Formula & Symmetry & Theory & Result \\
\hline
Cs2PdAs2 & Cmcm & Boltzmann equation in r2SCAN & ratio of coherence conductivity κ$_c$ to total lattice thermal conductivity κ$_L$ at 300 K (BTE with the r2SCAN functional) 13.36 %; κ$_L$,max/κ$_L$,min (r2SCAN, 300 K) 2.15; lattice thermal conductivity along the least conductive direction at 300 K (r2SCAN) 0.39 W m⁻¹ K⁻¹; mean relative phonon linewidth at 300 K (r2SCAN) 3.6 %; r2SCAN BTE lattice thermal conductivity at 300 K, averaged over x, y and z 0.59 W m⁻¹ K⁻¹ \\
GaZn$_2$AgO$_4$ & No. 121 & Boltzmann equation in r2SCAN & ratio of coherence conductivity κ$_c$ to total lattice thermal conductivity κ$_L$ at 300 K (BTE with the r2SCAN functional) 5.65 %; lattice thermal conductivity anisotropy ratio κ$_{max}$/κ$_{min}$ at 300 K (BTE, r2SCAN) 1.02; minimum over directions of the lattice thermal conductivity κ$_l$ at 300 K from r2SCAN Boltzmann transport 3.78 W m⁻¹ K⁻¹; average phonon linewidth-to-frequency ratio at 300 K from the Boltzmann transport equation with r2SCAN 2.58 %; r2SCAN BTE lattice thermal conductivity at 300 K, averaged over x, y and z 3.83 W m⁻¹ K⁻¹ \\